Simulation summary

## AsAu3S3 (space group R3m, #160)
DFT (r2SCAN) results
orientationally averaged effective hole mass (harmonic average): 1.327 mₑ

## Cd3S5Se3Zn5 (space group Cm, #8), uniaxially strained by +1.6% along [010]
DFT (PBE) results
orientationally averaged effective hole mass (harmonic average): 0.345 mₑ
strain energy: 1.017 meV per atom
σ_uniaxial (tensile > 0): 0.994 GPa

## Ba2As2O5 (space group P21/c)
WC results
remark: doubtful
orientationally averaged effective hole mass (harmonic average): 3.165 mₑ

## alpha-Ga2O3 (space group R-3c), +3% biaxial strain in the (0001) plane
optB88-vdW results
orientationally averaged effective hole mass (harmonic average): 1.643 mₑ

## CdMgS4Zn2 (space group P3m1, #156), uniaxially strained by -0.75% along [11-20]
DFT (PBE) results
orientationally averaged effective hole mass (harmonic average): 0.533 mₑ
strain energy: 0.327 meV per atom
σ_uniaxial (tensile > 0): -0.512 GPa

## theta-Al2O3, uniaxially strained by +1.5% along [010]
DFT (PBE) results
remark: doubtful
orientationally averaged effective hole mass (harmonic average): 4.746 mₑ

## Li2HfWO6 (space group P4/m)
DFT (r2SCAN) results
remark: doubtful
orientationally averaged effective hole mass (harmonic average): 1.807 mₑ

## BSbO4 (space group I41/amd)
DFT (r2SCAN) results
orientationally averaged effective hole mass (harmonic average): 1.734 mₑ

## Bi4K2S7 (space group C2/c, #15)
MS2 results
remark: doubtful
orientationally averaged effective hole mass (harmonic average): 1.910 mₑ

## AlAs3Ga3P (space group Amm2, #38), uniaxially strained by -1.6% along [010]
DFT (LDA) results
orientationally averaged effective hole mass (harmonic average): 0.148 mₑ
strain energy: 2.166 meV per atom
σ_uniaxial (tensile > 0): -2.038 GPa

## Mg5S6Zn (space group C2/m, #12), uniaxially strained by -2% along [100]
DFT (PBEsol) results
remark: doubtful
orientationally averaged effective hole mass (harmonic average): 0.511 mₑ

## O4SiSn (space group P2, #3)
DFT (PBEsol) results
remark: doubtful
orientationally averaged effective hole mass (harmonic average): 5.032 mₑ